DFT results

HSE06 on r²SCAN+rVV10 geometries gives GdAlO$_3$ (4H) (space group P31c, zero stress) (remark: not checked against measurements; the 4H hexagonal cell's phonons weren't tested; 4f levels left out) a computed E$_{gap}$ of 6.5 eV.
hybrid DFT (HSE06) predicts that Mg/Si co-substituted wurtzite Al$_{0.75}$Sc$_{0.25}$N with cation-site fractions of 2.08% Mg and 2.08% Si (σ = 0, single SQS configuration, Al$_{34}$Sc$_{12}$SiMgN$_{48}$) (remark: this method missed its lab check) has a computed E$_{gap}$ (counting any defect levels) of 4.8 eV.
HSE06 on r²SCAN+rVV10 geometries predicts that ZrO$_2$:(Y,Nb) in the polar Pca2₁ phase, on 6.25% and 6.25% of cation sites respectively ((001) film, biaxial strain ε = 0%, one Zr$_{28}$Y$_2$Nb$_2$O$_{64}$ quasirandom cell, lowest-lying unconstrained +P to −P path found, 32 f.u.) has a computed E$_{gap}$ (at the transition state) of 4.9 eV.
DFT (PBEsol) gives a periodic (100) heterostructure of rutile-structured TiO$_2$ and HfO$_2$ (1 and 1 cation planes in turn, stress-free, space group Cmm2) (remark: not checked against measurements; its symmetry isn't settled) a computed E$_{gap}$ of 2.7 eV.
DFT-LDA predicts that polar orthorhombic HfO$_2$ (space group 29) with a cation-site Ce fraction of 25% (σ = 0, single SQS configuration, Hf$_{24}$Ce$_8$O$_{64}$) (remark: not checked against measurements) has a computed E$_{gap}$ (counting any defect levels) of 2.0 eV.
HSE06 on r²SCAN+rVV10 geometries gives In-substituted polar orthorhombic HfO$_2$ with In on 12.5% of cation sites and 3.12% of the O sites vacant to compensate it (cell relaxed to zero stress, single Hf$_{28}$In$_4$O$_{62}$ SQS, lowest-energy polarization inversion path found with no imposed uniformity, 32 f.u.) (remark: the saddle is unconfirmed) a computed E$_{gap}$ (at the transition state) of 5.5 eV.
HSE06 on r²SCAN+rVV10 geometries predicts that wurtzite-type AlN with yttrium on 8.33% of the cation sites, segregated to every second (0001) plane (zero stress, Al$_{44}$Y$_4$N$_{48}$ supercell, lowest-energy unconstrained polarization switching path found for 48 formula units) has a computed E$_{gap}$ (at the transition state) of 4.5 eV.
HSE06 on r²SCAN+rVV10 geometries gives zinc blende AlN with Mg on 33.3% of the cation sites and Ta on 16.7% of the cation sites (stress-free, one quasi-random Al24Mg16Ta8N48 cell) (remark: this method missed its lab check) a computed E$_{gap}$ (counting any defect levels) of 1.6 eV.
HSE06 on r²SCAN+rVV10 geometries gives h-BN-like AlN with 4.17% Er substitution on the cation sublattice, layers constrained to be planar (σ = 0, single SQS configuration, Al$_{46}$Er$_2$N$_{48}$) (remark: this method missed its lab check; 4f levels left out) a computed E$_{gap}$ (counting any defect levels) of 4.4 eV.
DFT-LDA gives monoclinic HfO$_2$ (P21/c) with uncompensated O vacancies on 3.12% of O sites (in its most stable orientation for a coherent match to the (001) plane of the polar polymorph under +2% biaxial strain, Hf$_{32}$O$_{62}$ supercell) (remark: not checked against measurements) a computed E$_{gap}$ (counting any defect levels) of 0.9 eV.
hybrid DFT (HSE06) predicts that Pca21-phase ZrO$_2$ doped with 6.25% Gd and 6.25% Sc (cation-site basis) and containing 3.12% compensating O vacancies (O-site basis) (σ = 0, single SQS configuration, Zr$_{28}$Gd$_2$Sc$_2$O$_{62}$) (remark: not checked against measurements; a more distorted form of the stress-free polar phase is lower; 4f levels left out) has a computed E$_{gap}$ (counting any defect levels) of 5.1 eV.
DFT (r2SCAN) predicts that wurtzite AlN with B on 8.33% of the cation sites ((0001) film at +2% biaxial strain, one quasi-random Al44B4N48 cell) (remark: the same calculation in HSE06 missed its lab check) has a computed E$_{gap}$ (counting any defect levels) of 4.6 eV.
DD-PBE0 on r²SCAN+rVV10 geometries predicts that rutile TiO$_2$ with 1 Ti replaced by Zr in a supercell of 8 formula units (film orientation: (001), biaxial strain: -2%, SG: C2/m) (remark: not checked against measurements) has a computed E$_{gap}$ of 3.2 eV.
DFT (r2SCAN) gives Tb-substituted polar orthorhombic ZrO$_2$ with Tb on 6.25% of cation sites and 1.56% of the O sites vacant to compensate it (σ = 0, single SQS configuration, Zr$_{30}$Tb$_2$O$_{63}$) (remark: not checked against measurements; 4f levels left out) a computed E$_{gap}$ (counting any defect levels) of 4.0 eV.
HSE06 on r²SCAN+rVV10 geometries gives Pca2_1 ZrO$_2$:Ta with 12.5% Ta and 3.12% charge-compensating vacancies, both on the cation sublattice (zero external stress, one special quasi-random Zr$_{27}$Ta$_4$O$_{64}$ cell, domain-wall-free switching with interchange of the spacer and polar layers) a computed E$_{gap}$ (at the transition state) of 5.2 eV.
HSE06 on r²SCAN+rVV10 geometries predicts that the 180° domain wall on (21-30) in wurtzite AlN (an IDB* with a kink every 2½ cells, whose step moves those kinks, at -1% biaxial strain across the polar axis) (remark: not checked against measurements; small changes of the gap are unreliable) has a computed E$_{gap}$ (of a single domain, on the supercell's k-mesh) of 5.8 eV, a computed E$_{gap}$ (with the walls, on the supercell's k-mesh) of 5.7 eV, a VBM position relative to the single-domain VBM of 0.11 eV and a CBM relative to the single-domain CBM of -0.02 eV.
HSE06 on r²SCAN+rVV10 geometries predicts that P42/nmc tetragonal Hf$_{0.5}$Zr$_{0.5}$O$_2$:(Ga,F), Ga on 6.25% of cation sites, F on 3.12% of anion sites (σ = 0, single SQS configuration, Hf$_{15}$Zr$_{15}$Ga$_2$O$_{62}$F$_2$) (remark: not checked against measurements) has a computed E$_{gap}$ (counting any defect levels) of 5.9 eV.
DFT-LDA predicts that zinc blende Al0.75Sc0.25N with Si on 18.8% of the cation sites and compensating vacancies on 6.25% of the cation sites (stress-free, one quasi-random Al24Sc12Si9N48 cell) (remark: the same calculation in HSE06 missed its lab check) has a computed E$_{gap}$ (counting any defect levels) of 2.0 eV.
DFT-LDA gives Y-doped m-Hf$_{0.5}$Zr$_{0.5}$O$_2$ (P21/c), 12.5 cat% Y, with 3.12% compensating O vacancies (epitaxially strained to the (001) plane of the polar phase at -2% biaxial strain, in its own lowest-energy orientation, single Hf$_{14}$Zr$_{14}$Y$_4$O$_{62}$ SQS) (remark: not checked against measurements) a computed E$_{gap}$ (counting any defect levels) of 3.6 eV.
DD-PBE0 on r²SCAN+rVV10 geometries gives (Y, Al) co-substituted perovskite CaTiO$_3$ (4 Y on Ca sites and 4 Al on Ti sites per 8 formula units) (single SQS, zero stress, space group P1) (remark: not checked against measurements) a computed E$_{gap}$ of 4.6 eV.
HSE06 on r²SCAN+rVV10 geometries gives h-BN-like AlN with 8.33% La substitution on the cation sublattice, layers constrained to be planar (epitaxially strained to the (0001) plane of the wurtzite phase at -2% biaxial strain, single Al$_{44}$La$_4$N$_{48}$ SQS) (remark: this method missed its lab check) a computed E$_{gap}$ (counting any defect levels) of 3.5 eV.
r²SCAN+rVV10 gives the (11$\bar{2}$0) 180° domain wall in wurtzite BeO (inversion domain boundary running along the armchair direction) (remark: not checked against measurements; small changes of the gap are unreliable) a computed E$_{gap}$ (of a single domain, on the supercell's k-mesh) of 8.5 eV, a computed E$_{gap}$ (with the walls, on the supercell's k-mesh) of 8.4 eV, a VBM position relative to the single-domain VBM of 0.08 eV and a CBM relative to the single-domain CBM of -0.02 eV.
HSE06 on r²SCAN+rVV10 geometries gives a perovskite CaTiO$_3$ supercell of 8 formula units with 1 Ca removed and 2 H added interstitially (most stable arrangement identified, P1 cell fully relaxed at 0 GPa) (remark: not checked against measurements) a computed E$_{gap}$ of 4.0 eV.
DFT (PBEsol) predicts that B1-phase GaN with Li occupying 12.5% and Nb occupying 12.5% of cation sites (σ = 0, single SQS configuration, Ga$_{36}$Li$_6$Nb$_6$N$_{48}$) (remark: the same calculation in HSE06 missed its lab check) has a computed E$_{gap}$ (counting any defect levels) of 1.3 eV.